DFT results

compound, symmetry, functional, net spin moment [μB/atom]
Sc3Co2Pd, P4/mmm, r²SCAN, 0.16
MoCr5, Cmmm, r²SCAN, 0.02
Ni2VSe3, P21/m, r2SCAN+rVV10, 0.00
Ag3Hg2Cl8, C2/m, r2SCAN+rVV10, 0.03